Computed values

| Formula | Symmetry | Case | Method | Remark | Formation energy [eV] |
|---|---|---|---|---|---|
| trigonal Se | P3₂21 | neutral interstitial nitrogen atom, 27-atom cell, from the pure elements | PBEsol+D3 | doubtful: it includes the strain energy of another functional's geometry | 2.75 |
| VPt₂Si₃ | Pmc2₁ | neutral vanadium antisite on the silicon site (9-fold site), 24-atom cell, from the pure elements | LDA | - | 1.52 |
| zinc-blende ZnS | F4̄3m | neutral missing sulfur atom, 32-atom cell, Zn-rich | LDA | - | 2.18 |
| BiSeI | Pnma | neutral Se interstitial, 24-atom cell, from the pure elements | rev-vdW-DF2 | doubtful: it includes the strain energy of another functional's geometry | 1.31 |
| TiCo₂Mn | Fm3̄m | neutral cobalt antisite on the manganese site, 32-atom cell, from the pure elements | PET-OMat-S (machine-learned potential) | - | 0.70 |
| ordered MoS₀.₂₅Se₀.₇₅Te | Pm | neutral missing selenium atom (site 1 of 3), 24-atom cell, from the pure elements | rev-vdW-DF2 | - | 3.24 |
| MgCu2ZrC2 | P4/mmm | neutral Cu vacancy, 24-atom cell, from the pure elements | PET-MAD-S 1.6 (machine-learned potential) | - | 1.96 |
| Ge₂SiN₄ | Cc | neutral missing nitrogen atom (site 4 of 4), 28-atom cell, from the pure elements | r2SCAN | - | 2.78 |